First-principles data

With DFT (PBE), we obtain for monoclinic Cu₂Ni (110) (C2/m) (7.4 Å thick) a surface formation energy of 1.77 J/m^2.
With MACE-MPA-0 (machine-learned potential), we obtain for a (001) slab of Au (gold) (12.4 Å thick) a surface formation energy of 0.88 J/m^2. In the lab, Au (Fm-3m) shows a mean surface energy of 1.37 J/m² (measurement temperature uncertain).
Calculations on a (111) slab of vacancy-ordered double perovskite cesium hexachlorotungstate(IV) (6.1 Å thick) with DFT (PBEsol) (remark: doubtful: it includes the strain energy of another functional's geometry) yield a surface formation energy of 0.08 J/m^2.
With rSCAN, we obtain for monoclinic InAgHf₄ (100) (C2/m) (5.8 Å thick) (remark: doubtful: it includes the strain energy of another functional's geometry) a surface formation energy of 2.92 J/m^2.
Calculations on the (100) surface of SiWO4 (Cmmm) (9.5 Å film) with DFT (r2SCAN) yield a surface formation energy of 1.80 J/m^2.
Calculations on antifluorite sodium sulphide (110) (Fm3̄m) (9.3 Å thick) with DFT (PBE) yield a surface formation energy of 0.38 J/m^2.
With DFT (PBE), we obtain for a (110) slab of tetragonal CrVO₄ (chromium orthovanadate) (I4₁md) (4.6 Å thick) a surface formation energy of 0.54 J/m^2.
Calculations on phenacite-type germanium(IV) nitride (0001) (6.2 Å thick) with PET-OMAD-S (machine-learned potential) yield a surface formation energy of 2.03 J/m^2.